Calculations on a (1 0 0)-oriented Ti2IrSi2 surface [#127] (9.1 Å thick layer) with N12 yield a work function of 3.9 eV.